{"formula": "Mg2Cd3S3Te2", "sg": "R3m, No. 160", "xc": "SCAN0", "calculated bandgap energy [eV]": 1.86}
{"formula": "CaTiPb2O6", "sg": "P4mm, No. 99", "case": "constrained to the BaTiPb2O6 lattice", "xc": "DFT-PBEsol", "electron effective mass m* [m₀]": 0.33}
{"formula": "LaZrO2", "sg": "R-3m", "xc": "DFT-PBEsol", "atomic volume [Å³/atom]": 13.8}
{"formula": "Sc3Ni2Ag", "sg": "P4/mmm, No. 123", "case": "constrained to the Sc3Pd2Ag lattice", "xc": "DFT-r2SCAN", "elastic modulus C33 [GPa]": 111.5, "elastic modulus C44 [GPa]": 29.50, "Voigt-Reuss-Hill Poisson ratio ν_VRH": 0.301, "polycrystalline longitudinal sound velocity [km/s]": 4.594, "aggregate shear-wave velocity VS [km/s]": 2.453, "Debye temperature (elastic) [K]": 307.7}
{"formula": "CrSnO2", "sg": "P63/mmc, No. 194", "case": "moments aligned ↑↑↓↓", "xc": "DFT-HSE06", "magnetic moment per atom [μB/atom]": 0.00}
{"formula": "GdCoPb5", "sg": "P4/mmm, No. 123", "case": "(001) plane strained biaxially by +1%", "xc": "SevenNet-l3i5 (machine-learned potential)", "E_strained − E_unstrained [meV atom⁻¹]": 1.033, "mean in-plane stress σ∥ (positive = tensile) [GPa]": 0.596}
{"formula": "CsKTl2Se4", "sg": "I422, No. 97", "case": "I422 site ordering, fraction of unlike pairs = 33%", "xc": "DFT-HSE06", "E_form [eV/atom]": -0.74}
{"formula": "SrHg2InBi", "sg": "C2/m", "xc": "DFT-r2SCAN", "calculated bandgap energy [eV]": 0.00}
{"formula": "Ti5Pt4NiGe5", "sg": "R3m, No. 160", "case": "at 6 GPa", "xc": "DFT-r2SCAN", "atomic volume [Å³/atom]": 16.5}
{"formula": "TaVNi6", "sg": "Pmm2, No. 25", "case": "under biaxial strain of +3.6% in the (010) plane, other dimensions fixed", "xc": "SOGGA", "DOS near EF (about ±0.2 eV) [states/eV per atom]": 0.792, "E_strained − E_unstrained [meV atom⁻¹]": 47.19, "mean in-plane stress σ∥ (positive = tensile) [GPa]": 17.15}
{"formula": "KHCl2", "sg": "P21/m, No. 11", "xc": "DFT-HSE06", "calculated min. direct gap [eV]": 6.806}
{"formula": "Y3Zn2Ga", "sg": "P-3m1, No. 164", "case": "(0001) plane strained biaxially by +1.6%", "xc": "DFT-HSE06", "calculated bandgap energy [eV]": 0.00}